Computed values

## Ga dangling bond (backed by three N) with the Ga replaced by Ge, near the interface of SiO2 on the polar faces of Al0.25Ga0.75N, Al0.25Ga0.75N side of interface 1 with SiO2 (Al0.25Ga0.75N(0001), metal polarity), distance 0.5 Å
HSE06 results
remark: one site in one model
net spin moment of the cell at charge -2: 0.00 μ_B
distance from the Ge atom to its nearest bonded neighbor, N, in the -2 charge state: 1.972 Å
IAO-based partial atomic charge on Ge at total charge -2: 0.67 e

## interstitial O near the a-Al2O3/a-In3GaZn2O8 interface, depth 2.3 Å in amorphous Al2O3 measured from interface 1, 2 O bonds in the +2 charge state, 1 Al + 1 In + 1 Zn bonds in the -2 charge state
HSE06 results
remark: one site in one model; its depth differs with its charge
net spin moment of the cell at charge +1: 1 μ_B
nearest-neighbour distance of the O atom (O–O), q = +1: 1.292 Å
IAO-based partial atomic charge on O at total charge +1: -0.19 e
largest atomic Hirshfeld spin population, on O, charge state +1: 0.49 μ_B

## one H2O molecule on free-standing graphene with a four-atom hole (one C and its three neighbours), TS geometry for crossing the membrane
HSE06-D3(BJ) on r2SCAN+rVV10 geometries results
remark: the spin state depends on the k-mesh
net spin magnetisation: 2 μ_B

## interstitial H near the interface of pseudomorphic Ge on Si(001), depth 4.1 Å in Si (interface 1), bonded to 2 Si in charge state +1 and to 1 Si in charge state -1
HSE06 results
remark: one site in one model
net spin moment of the cell at charge 0: 1 μ_B
distance from the H atom to its nearest bonded neighbor, Si, in the 0 charge state: 1.625 Å
IAO-based partial atomic charge on H at total charge 0: -0.11 e
largest atomic Hirshfeld spin population, on Si, charge state 0: 0.17 μ_B

## interstitial O near the a-La2O3/a-SiO2 interface, 1.8 Å inside a-La2O3 from interface 1, La coordination number 4 (q = +2) and 4 (q = -2)
HSE06 results
remark: one site in one model; the defect moves or rebonds away from this site
net spin moment of the cell at charge +1: 1 μ_B
distance from the O atom to its nearest bonded neighbor, La, in the +1 charge state: 2.266 Å
IAO-based partial atomic charge on O at total charge +1: -0.75 e
largest atomic Hirshfeld spin population, on O, charge state +1: 0.47 μ_B

## interstitial Na near the interface of amorphous SiO2 on amorphous InGaZnO4, 1.7 Å into the amorphous SiO2 from interface 2, bonded to 5 O at charge +1
HSE06 results
remark: one site in one model
net spin moment of the cell at charge +1: 0.00 μ_B
distance from the Na atom to its nearest bonded neighbor, O, in the +1 charge state: 2.311 Å
IAO-based partial atomic charge on Na at total charge +1: 0.86 e

## an In vacancy near the interface of Al2O3 on As-terminated In0.5Ga0.5As(001), 5.4 Å into the In0.5Ga0.5As from interface 2, the lower As-terminated (001) face of In0.5Ga0.5As against Al2O3, at a site bonded to 4 As
HSE06 results
remark: one site in one model
net spin moment of the cell at charge -1: 0.00 μ_B
minimum As–As distance across the vacancy (q = -1): 3.57 Å

## oxygen vacancy (V_O) in the vicinity of the GeO2/Ge(111) interface, 2.3 Å from interface 1 in a-GeO2, coordinated by 2 Ge
HSE06 results
remark: one site in one model; the carrier is trapped on other atoms nearby
net spin moment of the cell at charge -2: 0.00 μ_B
minimum Ge–Ge distance across the vacancy (q = -2): 3.45 Å

## added N atom at a regular Si-Si bond near the Si4O5N2/Si(001) interface, d_int = 1.0 Å (in Si, from interface #1)
HSE06 results
remark: one site in one model
net spin moment of the cell at charge -1: 0.00 μ_B
distance from the N atom to its nearest bonded neighbor, Si, in the -1 charge state: 1.626 Å
IAO-based partial atomic charge on N at total charge -1: -1.15 e

## N-decorated V_O near the interface between amorphous SiO2 and the (-201) face of β-Ga2O3, 1.0 Å deep, β-Ga2O3 side of interface 1
HSE06 results
remark: one site in one model; the passivant doesn't stay bonded at the defect
net spin moment of the cell at charge +4: 1 μ_B
distance from the N atom to its nearest bonded neighbor, O, in the +4 charge state: 1.129 Å
IAO-based partial atomic charge on N at total charge +4: 0.15 e
largest atomic Hirshfeld spin population, on N, charge state +4: 0.55 μ_B

## an N vacancy with added O near the interface of Si3N4 on the polar faces of GaN, 6.0 Å into the GaN from interface 2, the N face, (000-1), of GaN against Si3N4
HSE06 results
remark: one site in one model
net spin moment of the cell at charge +1: 0.00 μ_B
distance from the O atom to its nearest bonded neighbor, Ga, in the +1 charge state: 2.003 Å
IAO-based partial atomic charge on O at total charge +1: -0.70 e

## H_i in the interfacial region of SiO2 on Si(111), depth 0.8 Å in Si (interface 1), bonded to 2 Si in charge state +1 and to 1 Si in charge state -1
HSE06 results
remark: one site in one model; its depth differs with its charge
net spin moment of the cell at charge -1: 0.00 μ_B
distance from the H atom to its nearest bonded neighbor, Si, in the -1 charge state: 1.683 Å
IAO-based partial atomic charge on H at total charge -1: -0.24 e